Simulation summary

CdTe (F-43m), in compression along [110], other stresses relaxed by r²SCAN (remark: past the first instability in r2SCAN) -> d_min(Cd–Te) at peak stress (neighbor pairs of the unstrained lattice) 2.79 Å, largest separation of initially neighbouring cadmium and tellurium atoms at the highest stress reached 2.83 Å